Computed values

TiNb2NiSi4 [Pm] by DFT-PBEsol -> formation energy -0.55 eV/atom
PbSn2ZnSe4 [P4mm] by PET-MAD-S 1.6 (machine-learned potential) -> formation energy -0.45 eV/atom
LaPdAl [P-6m2] by rev-vdW-DF2 -> formation energy -0.74 eV/atom
ordered Sb1.5P2As0.5Al [R3m] by AM05 (remark: doubtful: it includes the strain energy of another functional's geometry) -> formation energy 0.03 eV/atom
Ba5Sb2OSe [P4/mmm] by DFT-HSE06 -> formation energy -1.78 eV/atom
YSc2AlN4 [Pmmm] by optB88-vdW -> formation energy -1.89 eV/atom
AcAgTeO6 [P312] by LAK -> formation energy -1.70 eV/atom
PbTa5C3Ge3 [P3m1] by DFT-r2SCAN -> formation energy 0.18 eV/atom
Ti2Si3 [P-4c2] by DFT-PBEsol -> formation energy -0.27 eV/atom
La6InSe8 [Fm-3m] by DFT-HSE06 -> formation energy -1.99 eV/atom
KBaHgSb [P-43m] by MS2 (remark: doubtful: it includes the strain energy of another functional's geometry) -> formation energy -0.64 eV/atom
Ag3CuRu2 [Amm2] by DFT-r2SCAN (remark: doubtful: it includes the strain energy of another functional's geometry) -> formation energy 0.57 eV/atom
RbTiBr3 [P63/mmc] by rev-vdW-DF2 (remark: doubtful: it includes the strain energy of another functional's geometry) -> formation energy -1.62 eV/atom
PdAuAg2 [P-3m1] by LAK -> formation energy 0.11 eV/atom
YAsSb [P4/nmm] by PET-OMat-S (machine-learned potential) -> formation energy -0.78 eV/atom
MnFe4Co2Ni [I4/mmm] by rVV10 -> formation energy 0.05 eV/atom
CsAgAu2Se2 [C2/m], C2/m order with 33% unlike pairs by PBEsol+D3(BJ) (remark: doubtful: it includes the strain energy of another functional's geometry) -> formation energy -0.13 eV/atom
La5Sn2O12 [C2/m] by DFT-r2SCAN -> formation energy -3.03 eV/atom
CaLaMg [I4mm] by DFT-HSE06 (remark: doubtful: it includes the strain energy of another functional's geometry) -> formation energy -0.03 eV/atom
NaBaP [F-43m] by SCAN -> formation energy -0.92 eV/atom
YPdHg [P-62m] by DFT-PBEsol -> formation energy -0.77 eV/atom
Sc2InTe [R-3m] by RPA@r2SCAN -> formation energy -0.75 eV/atom
Mg2Co10As3P [C2] by DFT-HSE06 (remark: doubtful: it relaxed to a cell whose proportions differ from the given one's by over 8%) -> formation energy -0.27 eV/atom
AgSn2Te3 [Immm] by PET-OMat-S (machine-learned potential) -> formation energy -0.21 eV/atom